DFT results

MACE-MPA-0 (machine-learned potential) run on LiTi3S6 in P-3m1, Zr substituting for Ti (site 2 of 2), 1 in 9 (remark: doubtful: it includes the strain energy of another functional's geometry) finished: substitution energy E_sub = -0.46 eV
DFT (PBEsol) run on Ge2NPO in Cc finished: a-axis length = 9.521 Å, b-axis lattice constant = 6.197 Å, c = 5.621 Å, D_calc = 4.160 g cm⁻³, mean NN distance = 1.914 Å, conventional unit cell angle β = 96.77 degrees
DFT (PBEsol) run on CoNiSi₄ in P4/mmm, tetragonal finished: a-axis length = 3.768 Å, c = 5.341 Å, D_calc = 5.036 g cm⁻³, mean NN distance = 2.301 Å, separation of the closest pair of atoms = 2.297 Å
DFT (PBE) run on Ti₂CN in P4/mmm, tetragonal finished: DOS near EF (about ±0.2 eV) = 0.319 states/eV per atom, avg. Fermi velocity vF = 5.933 10⁵ m/s
r2SCAN meta-GGA run on TaW2Si6 in C2/m finished: DOS near EF (about ±0.4 eV) = 0.214 states/eV per atom
MACE-MPA-0 (machine-learned potential) run on ordered Sn₀.₂₅Si₀.₅Ge₀.₂₅O₂ in C2, monoclinic finished: B0 = 18 GPa
LDA (VWN) run on MoSTe in P3̄m1, trigonal, nanosheet, layer count 2 finished: computed Eg^dir = 1.386 eV
DFT (PBEsol) run on ordered Zr₀.₈Ti₀.₂C in C2/m, monoclinic, neutral C vacancy (next to 1 Ti and 5 Zr), 30-atom supercell, referenced to the pure elements finished: formation energy E_f = 0.97 eV
PBE+D3(BJ) run on Hf₂SnS₆ in C2/m, monoclinic finished: E_f = -1.27 eV atom⁻¹
PBEsol+U run on Li2MnO2 in P-3m1, (0001) surface, 10.5 Å film finished: maximum atom-resolved spin moment = 4.552 Bohr magnetons
r²SCAN+D3(BJ)-ATM run on pyrite-type IrO₂, (110)-oriented surface, slab thickness = 8.6 Å finished: WF = 5.27 eV
PW91 run on In2GaAlO6 in R3 finished: conduction-band effective mass = 0.22 mₑ
DFT (PBEsol) run on Fe₂PtPd in Pmmm, orthorhombic finished: B0 = 212 GPa
HSE06+D4 run on CdZn₃SO₃ in Pm, monoclinic, ε_biaxial = +1.5%, strain plane (001) in the ordered-cell basis finished: computed maximum gap around the Fermi energy = 1.604 eV, computed HOMO-LUMO gap = 1.604 eV
r2SCAN meta-GGA run on SbBr₃ in C2/m, monoclinic, nanosheet, layer count 2 finished: electron affinity (EA) = 4.18 eV
DFT (PBEsol) run on In2Te5 in I4/m finished: G_Hill = 15.61 GPa, Young's modulus (Voigt–Reuss–Hill average) = 37.36 GPa, elastic constant C11 = 44.23 GPa, elastic constant C12 = 4.40 GPa, elastic constant C13 = 8.58 GPa, elastic constant C33 = 55.06 GPa